First-principles data

| Crystal | Space group | Method | Result |
|---|---|---|---|
| AgTi₂ZrN | P4/mmm | PET-MAD-S 1.6 (machine-learned potential) | volume per atom 15.3 Å³ per atom |
| Pb₂Au₂La | I4/mmm | r2SCAN | lowest zone-center optical phonon frequency (negative if imaginary) -44.33 cm^-1 |